First-principles data

Al3 K1 Pt2 (No. 164) / r2SCAN / magnetic moment per atom: 0.0 Bohr magnetons per atom
Br1 Co1 I1 (No. 33) / r2SCAN / magnetic moment per atom: 0.0 Bohr magnetons per atom
Sc4 Si3 Y1 (No. 63) / PBE / magnetic moment per atom: 0.0 Bohr magnetons per atom
ilmenite TiSnO₃ / PBEsol / magnetic moment per atom: 0.0 Bohr magnetons per atom
K3As5O9 (P31m) / r2SCAN / magnetic moment per atom: 0.0 Bohr magnetons per atom
Cd2 Ni1 (No. 123) / r2SCAN / magnetic moment per atom: 0.0 Bohr magnetons per atom
Ag1 Cl6 Cr1 Cs2 (No. 164) / r²SCAN+rVV10 / magnetic moment per atom: 0.0 Bohr magnetons per atom
HoTl (Pm-3m) / PBE (remark: 4f moments left out) / magnetic moment per atom: 0.0 Bohr magnetons per atom
tetragonal TlF (P4/nmm) / HSE06 / magnetic moment per atom: 0.0 Bohr magnetons per atom
Bi1 Mg2 O6 P1 (No. 63) / HSEsol / magnetic moment per atom: 0.0 Bohr magnetons per atom
Ge1 La2 Te1 (No. 166) / r²SCAN+rVV10 / magnetic moment per atom: 0.0 Bohr magnetons per atom
Ag1 F6 Pd1 (No. 2) / PBE / magnetic moment per atom: 0.1 Bohr magnetons per atom
Li5 O1 P1 (No. 11) / r²SCAN+rVV10 / magnetic moment per atom: 0.0 Bohr magnetons per atom
Br1 Cl3 Mg1 V1 (No. 10) / r²SCAN+U / magnetic moment per atom: 0.0 Bohr magnetons per atom
Ni2 Si1 Y1 (No. 62) / r2SCAN / magnetic moment per atom: 0.0 Bohr magnetons per atom
ScIrSi2 (Pnma) / PBE / magnetic moment per atom: 0.0 Bohr magnetons per atom
B1 Co5 Si2 (No. 140) / PBE / magnetic moment per atom: 0.4 Bohr magnetons per atom
V3O4 (I41/amd) / r²SCAN+U / magnetic moment per atom: 0.0 Bohr magnetons per atom
Ac2 Se3 Sn1 Th1 (No. 9) / r²SCAN+rVV10 / magnetic moment per atom: 0.0 Bohr magnetons per atom
N1 O3 P1 Si1 (No. 146) / r2SCAN / magnetic moment per atom: 0.0 Bohr magnetons per atom
Ge1 Sr1 Te3 (No. 148) / r²SCAN+rVV10 / magnetic moment per atom: 0.0 Bohr magnetons per atom
Mn2 Sb1 Sn1 (No. 187) / r2SCAN / magnetic moment per atom: 0.0 Bohr magnetons per atom
Cu4 Hg1 Y1 (No. 216) / r2SCAN / magnetic moment per atom: 0.0 Bohr magnetons per atom
Ce1 Ir1 Si1 (No. 198) / PBE / magnetic moment per atom: 0.2 Bohr magnetons per atom